{"compound": "ScNbO₄ (scandium niobate)", "space_group": "I4₁", "system": "wavelength: 193", "method": "HSE06", "index of refraction at λ = 193 nm (HSE06)": 2.47, "birefringence at 193 nm from the HSE06 band structure": 0.192}